According to rev-vdW-DF2, SiH2Cl adsorbed on the Ni/Si-terminated (111) surface of NiSi precovered with 1.3 iPr-amd per nm² (1.54 nm² cell, iPr-amd: N,N'-diisopropylacetamidinate) (remark: this method missed its lab check on clean surfaces; the clean surface's cell may differ in width) has a change in adsorption energy from the clean surface (positive if weaker) of 0.08 eV.
At the ωB97X-D3(BJ) level, the pre-reaction complex of the gas-phase ligand exchange HfF4 + SiCl(CH3)3 → HfClF3 + SiF(CH3)3 (singlet) shows a Hf-F distance (bond that the reaction breaks) of 1.93 Å, a Hf-F Mayer bond order (bond that the reaction breaks) of 0.89, a Si-Cl distance (bond that the reaction breaks) of 2.14 Å, a Si-Cl Mayer bond order (bond that the reaction breaks) of 0.86, a Hf-Cl distance (bond that the reaction forms) of 2.77 Å and a Hf-Cl Mayer bond order (bond that the reaction forms) of 0.30.
According to optB88-vdW//rev-vdW-DF2, RhCl(PF3)2 adsorbed on O-precovered Rh(111) with 5.1 O atoms per nm² (1.57 nm² cell) (remark: the same calculation in rev-vdW-DF2 missed its lab check on clean surfaces; it may split as it lands) has a change in adsorption energy from the clean surface (positive if weaker) of 0.62 eV.
According to LAK on r2SCAN geometries, an H atom (neighbours Ga at 1.56 Å (which has 3 O), Ga at 2.17 Å (5 O); nearest O at 2.47 and 2.60 Å) at an O vacancy holding one H (charge 0; as H on metal; the missing O was bonded to 4 Ga; nearest metals Ga at 1.7 Å, Ga at 2.2 Å, Ga at 2.2 Å, Ga at 2.3 Å and Ga at 3.4 Å) in amorphous Ga2O3 (remark: not checked against measurements; a learned potential made the glass; this form is never the stable one in HSE06) has an isotropic ¹H hyperfine coupling of 38.9 MHz, a principal ¹H hyperfine value (smallest in size) of 32.2 MHz, a principal ¹H hyperfine value (middle in size) of 32.6 MHz and a principal ¹H hyperfine value (largest in size) of 51.7 MHz.
According to PW6B95-D3(BJ)//ωB97X-D3(BJ), the gas-phase formation of Mo(OOH)I3 and HI from MoI4 and H2O2 by protonolysis (remark: the same calculation in ωB97M-V missed its lab check on transition metals' reaction enthalpies) has a reaction enthalpy at 298 K of 18.4 kJ/mol.
According to DD-RSH-CAM, Re on C's site in Si2CN4 in Aea2 (remark: spin-orbit coupling matters here, and is left out; less sure for a partly filled d or f shell; a charge may not be stable; an unsure finite-size correction; the carriers may be the host's own) has a transition level above valence band (-3/-5) of 7.21 eV and a transition level below conduction band (-3/-5) of 0.25 eV.
At the r2SCAN on r2SCAN+rVV10 geometries level, the reaction B-O + HCl → B-Cl + H-O of one molecule with one B-O bond in borosilicate glass (Si30B8O72 model, Si:B = 15:4) (at one 1.37 Å bond picked as typical, with the attacked B bonded to 3 O, and the leaving O to 1 B and 1 Si at an angle of 131° to the bond) (remark: not checked against measurements; the glass is a bond-switching model) shows an energy of the molecule beside the bond before it reacts (relative to the free gas and the empty glass) of 0.06 eV.
At the rev-vdW-DF2 level, the band of the Hf-Cl stretch of Cl bonded to two Hf (one mode per cell) at the reacting site after the step O-H* + HfCl4 → O-HfCl3* + HCl on hydroxylated m-HfO2(001) (7.6 μ-OH per nm²) (1.1 nm² cell) (remark: not checked against measurements; the product may have lower forms; less sure, as it couples to atoms that were held) shows an infrared intensity (per cell, field normal to the surface) of 8.5 km/mol.
At the r2SCAN level, an ordered alloy with Sn on 1 of 8 Ge sites in Ge in Fd-3m, No. 227 (neutral Ge7Sn cell of symmetry P-43m, in shear on (111) along [11-2], other stresses relaxed) shows a strain energy (at 1.4% shear strain) of 0.6 meV/atom, a strain energy (at 3.5% shear strain) of 3.7 meV/atom, a strain energy (at 7% shear strain) of 14.1 meV/atom, a strain energy (at 10.5% shear strain) of 30.3 meV/atom, a strain energy (at 14% shear strain) of 51.2 meV/atom and a strain energy (at 17.5% shear strain) of 75.9 meV/atom.
At the r2SCAN on r2SCAN+rVV10 geometries level, a C atom (bonded to 3 H and C; C-C 1.52 Å; one of 8 alike) of intact adsorbed Ta(NtBu)(NEt2)3 on clean α-Al2O3(0001) surface (coverage 0.73 per nm²) (remark: partly dissociated, with a bond stretched by over 18%) shows a Bader charge of C (ground state) of -0.01 e, a Bader charge of C (with the core hole, counting its charge) of -1.09 e, an adsorbate's gain of Bader electrons with the core hole (which overstates the charge transfer) of 0.12 and a range of the initial-state C 1s shifts over the like atoms (highest less lowest) of 0.75 eV.
According to HSE06-D3//r2SCAN+rVV10, hexafluoroacetylacetone (enol) adsorbed on GaN(0001), with OH on three in four of the top Ga atoms and H2O on the rest (coverage 0.95 per nm², reacted: split into C5HO2F6 (unbound) and H (on O), 1 O-H bond opened) (remark: not checked against measurements; the slab has an unscreened polarization field; the surface is metastable, as it has a lower form; other products may be lower) has a reactive adsorption energy from the gas (negative if exothermic) of -0.95 eV.
According to harmonic transition-state theory on rev-vdW-DF2, CH3CH2I* → CH2CH2I* + H* on Mo(110) precovered with 1.8 CH2CHCHCH2/nm² (1.12 nm² cell) (remark: this method missed its lab check on clean surfaces' barriers; an adsorbed state may be short-lived; the layer has a lower arrangement that the search missed; the saddle is mainly another motion than the bond's breaking; further bonds break past the saddle) has a log10 of the backward rate constant in s⁻¹ (300 °C, per site at unit coverages) of 7.1.
At the PBEsol on r2SCAN geometries level, palladium diffusing by the vacancy mechanism in hexagonal VN in P-6m2, No. 187 (on V's site, paired with a vacancy of V) (remark: not checked against measurements; a structure wasn't relaxed in its final electronic state) shows a solute-vacancy binding energy (positive if they attract) of 0.77 eV.
At the r2SCAN level, N on As's site next to Te on As's site in zinc-blende GaAs in F-43m (charge +1, Cs symmetry, local vibrational mode: the 3rd highest of 3) shows an isotope shift of the harmonic wavenumber (¹⁵N in place of ¹⁴N at the defect's N) of -14.0 cm-1.
At the HSE06 level, a vanadium atom occupying a hafnium lattice site in zircon-type HfSiO4 (in its lowest form at each charge) (remark: the supercell may bias an open shell's anisotropy; not checked against measurements) shows a lowest principal value of the elastic dipole (positive if it expands the crystal) (charge -1, Fermi level at the valence band top) of -5.6 eV, a middle principal value of the elastic dipole (positive if it expands the crystal) (charge -1, Fermi level at the valence band top) of -3.5 eV and a highest principal value of the elastic dipole (positive if it expands the crystal) (charge -1, Fermi level at the valence band top) of 1.4 eV.
According to r2SCAN+rVV10, the ligand transfer O* + SO2Cl2 → O-SO2Cl* + Cl*, which hands Cl to a top Y atom (originally bonded to 5 O) on bare bixbyite Y2O3(111) (1.94 nm² cell) has a length of the new Cl-Y bond in the product of 2.90 Å and a length of the new S-O bond in the product of 1.50 Å.
At the r2SCAN level, the point defect F(As) in luzonite Ga0.75Al0.25As in P-43m, No. 215 (an ordered alloy) shows a distance from the F atom to its nearest neighbour, Al (charge +2) of 1.74 Å, a displacement of the F atom from the lattice site (charge +2) of 0.62 Å, a distance from the F atom to its nearest neighbour, Al (charge 0) of 1.79 Å, a displacement of the F atom from the lattice site (charge 0) of 1.20 Å, a distance from the F atom to its nearest neighbour, Al (charge -2) of 1.71 Å and a displacement of the F atom from the lattice site (charge -2) of 1.18 Å.
According to HSE06, a vacancy of Si next to interstitial H in β-Si3N4 in P63/m (net spin 1 μB at charge 0 and 0 μB at charge -1) (remark: such energies were too low in their lab check) has a vertical emission energy if radiative (electron capture at charge 0) of 3.76 eV and a vertical photoionization energy (hole release from charge 0) of 2.01 eV.
According to r2SCAN+rVV10, the band of the bend of OH bonded to two Zn (mixed with the Mo-O stretch of O bonded to Ga and Mo; one mode per cell) at the reacting site before the step O-H* + O-MoO2Cl* → (O)2MoO2* + HCl (earlier: MoO2Cl2 binds at O-H and loses Cl as HCl) on a-InGaZnO4 (6.9 OH/nm²) (1.2 nm² cell) (remark: such values missed their lab check in r2SCAN+rVV10; one small patch, and a learned potential made the glass) has a harmonic wavenumber of 819 cm-1 and a harmonic wavenumber with D in place of H of 616 cm-1.
At the r2SCAN+rVV10 level, initially bare α-quartz SiO2(0001), closed by siloxane bridges, after replacing 0.7 O per nm² by S (1.44 nm² cell) shows a mean Bader charge (added S bonded to 2 Si) of -1.44 e and a mean S-Si bond length (added S bonded to 2 Si) of 2.076 Å.
According to binary-encounter-Bethe (BEB) theory on Hartree-Fock orbitals with an ωB97M-V threshold, gaseous BFBr (name: bromofluoroboron) (remark: this method missed its lab check) has a peak total electron-impact ionization cross section of 6.36 Å².
According to rev-vdW-DF2 on r2SCAN+rVV10 geometries, the reaction Ge-Ge + NH3 → Ge-NH2 + H-Ge of one molecule with one Ge-Ge bond in a-GeSe (at one 2.5 Å bond picked for a low transition state and for a low product, with the attacked Ge bonded to 3 Se and 1 Ge, and the leaving Ge to 4 Ge at angles of 82°, 107° and 112° to the bond) (remark: not checked against measurements; a learned potential made the glass) has an energy of the molecule beside the bond before it reacts (relative to the free gas and the empty glass) of 0.06 eV.
According to r2SCAN on HSE06 geometries, La on Zr's site next to Ti on Zr's site in monoclinic ZrO2 in P21/c (charge -2, spin 1/2, about C1 symmetry, nucleus: Zr with 7 O at 2.05 to 2.32 Å, 3.55 Å from the atom with the most spin) has a net spin on the atom (in its Voronoi cell) of 0.006 electrons.
According to B3LYP-D4/C-PCM with 12 explicit outer waters, the [AsO3(H3SiO4)]²⁻ anion in water (tetrahedral, singlet, ligand bound by 1 O, protonated at O ×3; ligand, in any protonation state: silicate) has a mean bond length from As to the ligand's O of 1.795 Å, a mean bond length from As to oxo of 1.686 Å, a number of hydrogen bonds donated to the outer waters of 2 and a number of hydrogen bonds accepted from the outer waters of 10.